Computed values

r2SCAN run on orthorhombic GeSi₃ (Pmn2₁, No. 31), (1 1 0) slab, d_slab = 10.4 Å, hydrogen termination finished: electron affinity (EA) = 3.50 eV
optB88-vdW run on α-SnS (Pnma, No. 62), (0 1 0) slab, t_film = 8.0 Å finished: electron affinity (EA) = 4.00 eV [observed: SnS (Pnma): electron affinity = 3.65 eV (single crystal, 300 K, XPS and IPES)]